{"formula": "CaBeB", "sg": "#51", "xc": "r²SCAN+rVV10", "ρ [g/cm^3]": 2.26, "cohesive energy [eV atom⁻¹]": 4.05, "Fermi-level density of states [per eV per atom]": 0.395}
{"formula": "Ce₂SbON", "sg": "#119", "xc": "r2SCAN", "calculated band gap [eV]": 0.18}
{"formula": "chalcostibite-type copper antimony diselenide", "xc": "HSE06", "calculated band gap [eV]": 1.23, "observed": "optical gap 1.05 eV"}
{"formula": "LiSrN", "sg": "#129", "xc": "HSE06", "calculated band gap [eV]": 1.76}
{"formula": "Cu₂Al", "sg": "#139", "xc": "r2SCAN", "ρ [g/cm^3]": 6.93, "decomposition energy (negative if stable) [meV per atom]": 12, "cohesive energy [eV atom⁻¹]": 4.01, "Fermi-level density of states [per eV per atom]": 0.22}
{"formula": "zirconium silicon selenide (ZrSiSe)", "sg": "#129", "xc": "PBEsol", "ΔHf [eV atom⁻¹]": -1.18}
{"formula": "TcIr₃PtBe₃", "sg": "#139", "xc": "r2SCAN", "ρ [g/cm^3]": 15.87, "decomposition energy (negative if stable) [meV per atom]": 14, "cohesive energy [eV atom⁻¹]": 6.17, "Fermi-level density of states [per eV per atom]": 0.28}
{"formula": "NaAlF4", "sg": "Cmcm", "xc": "HSE06", "calculated Eg^dir [eV]": 9.19}
{"formula": "LiZnI5", "sg": "P2", "xc": "r2SCAN", "average volume per atom [Å³ per atom]": 43.8}
{"formula": "Hf₃Rh₃Ge₂Si", "sg": "#189", "xc": "r2SCAN", "ΔHf [eV atom⁻¹]": -0.99}
{"formula": "cubic sodium thioantimonate", "xc": "a fit to the RPA's screening (on r²SCAN's bands)", "screening wavenumber [Å⁻¹]": 1.18}
{"formula": "Ra₂HfO₄", "sg": "#139", "xc": "a calculation of effective masses (r²SCAN on HSE06's structure, without spin-orbit coupling)", "lowest hole effective mass in any crystal direction [m0]": 0.82, "hole effective mass in the heaviest direction [m0]": 2.15, "vertical energy spacing from the valence band edge to the next band below [eV]": 0.63, "minimum energy separation to the next conduction band for states near the CBM [eV]": 0.10, "smallest separation ΔE_min to the next band for near-edge hole states [eV]": 0.35}
{"formula": "PbAs", "sg": "Fm-3m", "xc": "PBEsol", "logarithmically averaged phonon energy ħω_log [meV]": 10.4, "London penetration depth λL in the clean limit [nm]": 29, "clean-limit coherence length [nm]": 592, "relative spread of the superconducting gap Δk across the Fermi surface [%]": 44, "λ × mean-squared phonon energy [meV²]": 91}
{"formula": "LaNi2GeP", "sg": "I4mm", "xc": "r²SCAN+rVV10", "ΔHf [eV atom⁻¹]": -0.91}
{"formula": "3R-indium monoselenide", "xc": "HSE06", "calculated Eg^dir [eV]": 1.15, "observed": "smallest direct gap 1.35 eV (rhombohedral)"}
{"formula": "BaCaPBr", "sg": "#160", "xc": "r²SCAN+rVV10", "magnetic moment per atom [Bohr magnetons per atom]": 0.00}